First-principles data

Task: estimate the r2SCAN result for FeNi5Sb (P4/mmm).
Answer: nearest-neighbour Fe–Ni distance 2.47 Å, shortest Ni–Ni bond length 2.47 Å and nearest-neighbour Ni–Sb distance 2.57 Å

Q: What does r2SCAN give for Ca6In2N (Fm-3m)?
A: The ε″ (interband, 3 eV) is 9.3 and the ε″ (interband, 5 eV) is 5.9.

Task: estimate the r2SCAN result for Ta2Ni9Ga (P4/mmm).
Answer: L* 82, CIELAB red-green coordinate a* 1, CIELAB b* 0.00 and chroma C* 1

Task: estimate the r2SCAN result for AgInSn3 (C2/m).
Answer: volume-normalized absorption cross section of a small nanosphere in water (400–700 nm) 7.1 μm²/μm³ and volume-normalized absorption cross section of a small nanosphere in water (700–1350 nm) 2.2 μm²/μm³

Task: estimate the r2SCAN result for olshanskyite (Ca2[B3O3(OH)6](OH)·3H2O).
Answer: calculated min. direct gap 5.87 eV

Task: estimate the r2SCAN result for LaNi2SnSb (P4/nmm).
Answer: L* 72, CIELAB red-green coordinate a* 0.00, CIELAB b* 6 and chroma C* 6

Task: estimate the r2SCAN result for Co2Ni3 (Fdd2).
Answer: net magnetization 1.19 μ_B/atom

Task: estimate the r2SCAN result for VPdAu2 (P2_1/m) (remark: metallic, and in good metals electrons carry most of the heat).
Answer: K/G 2.95, speed of longitudinal sound waves 3.95 km s⁻¹, v_t 1.91 km s⁻¹, average sound speed v_avg 2.14 km s⁻¹, characteristic Debye temperature Θ 253 K and κ_L,min 0.68 W/m·K